DFT results

crystal; symmetry; functional; result
Zr4TcZn3; P4/mmm; r²SCAN; "nearest neighbours (Zr–Tc) 2.83 Å; nearest neighbours (Zr–Zn) 2.88 Å"
SnNi6Sb; Pmm2, No. 25; r²SCAN; "nearest neighbours (Ni–Ni) 2.53 Å; nearest neighbours (Ni–Sb) 2.58 Å; nearest neighbours (Ni–Sn) 2.59 Å"
CdK6O4; P6_3mc, No. 186; r²SCAN; "nearest neighbours (Cd–O) 2.20 Å; nearest neighbours (K–O) 2.68 Å"
PdNiBa6; P-31c, No. 163; r²SCAN; "nearest neighbours (Ba–Ni) 3.14 Å; nearest neighbours (Ba–Pd) 3.20 Å"
Y12Pd6Sn; Im-3; r²SCAN; "nearest neighbours (Y–Pd) 2.69 Å; nearest neighbours (Y–Sn) 3.50 Å"
Zn2Pd5Fe; Pbam, No. 55; r²SCAN; "nearest neighbours (Fe–Pd) 2.49 Å; nearest neighbours (Pd–Zn) 2.60 Å"
Li4DyEr3S8; R-3m; r²SCAN; "nearest neighbours (Er–S) 2.70 Å; nearest neighbours (Li–S) 2.71 Å; nearest neighbours (Dy–S) 2.72 Å"
GdLa3O; Pm-3m, No. 221; r2SCAN+rVV10; "nearest neighbours (La–O) 2.59 Å; nearest neighbours (La–Gd) 3.66 Å"
CuFe(PO4)2; P1; r2SCAN+U; "nearest neighbours (P–O) 1.50 Å; nearest neighbours (Fe–O) 1.87 Å; nearest neighbours (Cu–O) 1.89 Å"
NbTlH2Cl8; P-1, No. 2; r2SCAN+rVV10; "nearest neighbours (H–Cl) 1.30 Å; nearest neighbours (Nb–Cl) 2.35 Å; nearest neighbours (Tl–Cl) 3.27 Å"
Cs2RbCmF6; Fm-3m, No. 225; r²SCAN; "nearest neighbours (Cm–F) 2.26 Å; nearest neighbours (Rb–F) 2.66 Å; nearest neighbours (Cs–F) 3.48 Å"
AlNi4Y2Si3; P-4m2, No. 115; r²SCAN; "nearest neighbours (Ni–Si) 2.29 Å; nearest neighbours (Ni–Al) 2.37 Å; nearest neighbours (Y–Ni) 3.01 Å"
C14H12F2O8Zn; C2/c; r2SCAN+rVV10; "nearest neighbours (H–O) 0.98 Å; nearest neighbours (H–C) 1.08 Å; nearest neighbours (C–O) 1.25 Å; nearest neighbours (C–F) 1.36 Å; nearest neighbours (C–C) 1.37 Å; nearest neighbours (Zn–O) 1.96 Å"
V2PuCaO8; I-4m2, No. 119; r2SCAN+U; "nearest neighbours (V–O) 1.71 Å; nearest neighbours (Pu–O) 2.31 Å; nearest neighbours (Ca–O) 2.36 Å"
CsTlTcBr6; C2; r2SCAN+rVV10; "nearest neighbours (Tc–Br) 2.52 Å; nearest neighbours (Tl–Br) 3.19 Å; nearest neighbours (Cs–Br) 3.51 Å"
Zn3Pd2Sc2; C2/m, No. 12; r²SCAN; "nearest neighbours (Zn–Zn) 2.56 Å; nearest neighbours (Pd–Zn) 2.59 Å; nearest neighbours (Sc–Pd) 2.72 Å"
Co6MnHf5; Immm, No. 71; r²SCAN; "nearest neighbours (Hf–Co) 2.65 Å; nearest neighbours (Mn–Co) 2.72 Å"
Ga2CdPt2Li; P-3m1, No. 164; r²SCAN; "nearest neighbours (Pt–Ga) 2.54 Å; nearest neighbours (Li–Ga) 2.74 Å; nearest neighbours (Pt–Cd) 2.87 Å"
CsAuSnS3; C2/m; r2SCAN+rVV10; "nearest neighbours (Au–S) 2.30 Å; nearest neighbours (Sn–S) 2.38 Å; nearest neighbours (Cs–S) 3.68 Å"
Nb2TaTi4; P-1, No. 2; r²SCAN; "nearest neighbours (Nb–Nb) 2.72 Å; nearest neighbours (Ti–Nb) 2.75 Å; nearest neighbours (Ti–Ti) 2.78 Å; nearest neighbours (Ta–Nb) 2.79 Å"
K2UTiO6; Fm-3m; r²SCAN; "nearest neighbours (Ti–O) 1.98 Å; nearest neighbours (U–O) 2.09 Å; nearest neighbours (K–O) 2.88 Å"
Na3P3O9·6H2O; P-1, No. 2; r2SCAN+rVV10; "nearest neighbours (H–O) 0.97 Å; nearest neighbours (P–O) 1.47 Å; nearest neighbours (Na–O) 2.29 Å"
Cu2RaO4; I4_1/a, No. 88; r²SCAN; "nearest neighbours (Cu–O) 1.84 Å; nearest neighbours (Ra–O) 2.77 Å"
Al8Mn4Pr; I4/mmm, No. 139; r²SCAN; "nearest neighbours (Mn–Mn) 2.56 Å; nearest neighbours (Mn–Al) 2.60 Å; nearest neighbours (Pr–Al) 3.10 Å"
Pt3ZrSc2; Cmmm, No. 65; r²SCAN; "nearest neighbours (Zr–Pt) 2.85 Å; nearest neighbours (Sc–Pt) 2.86 Å"
PuRb3Br7; Cm, No. 8; r2SCAN+rVV10; "nearest neighbours (Pu–Br) 2.74 Å; nearest neighbours (Rb–Br) 3.35 Å"
Ga2PtRhSr; I-4m2, No. 119; r²SCAN; "nearest neighbours (Pt–Ga) 2.49 Å; nearest neighbours (Rh–Ga) 2.49 Å; nearest neighbours (Sr–Ga) 3.31 Å"
Tl3SeBr; C2/m, No. 12; r2SCAN+rVV10; "nearest neighbours (Tl–Se) 2.96 Å; nearest neighbours (Tl–Br) 3.31 Å"
Li4Sc3PaS8; R-3m; r²SCAN; "nearest neighbours (Li–S) 2.60 Å; nearest neighbours (Sc–S) 2.61 Å; nearest neighbours (Pa–S) 2.71 Å"
NaLa(SO4)2·H2O; P3_121, No. 152; r²SCAN; "nearest neighbours (H–O) 0.97 Å; nearest neighbours (S–O) 1.47 Å; nearest neighbours (Na–O) 2.46 Å; nearest neighbours (La–O) 2.51 Å"
BiPt2Pd6; C2/m, No. 12; r²SCAN; "nearest neighbours (Pt–Pt) 2.70 Å; nearest neighbours (Pd–Pt) 2.73 Å; nearest neighbours (Pd–Pd) 2.78 Å; nearest neighbours (Pd–Bi) 2.82 Å"
CoCdGe2O6; C2/c, No. 15; r2SCAN+U; "nearest neighbours (Ge–O) 1.72 Å; nearest neighbours (Co–O) 2.09 Å; nearest neighbours (Cd–O) 2.23 Å"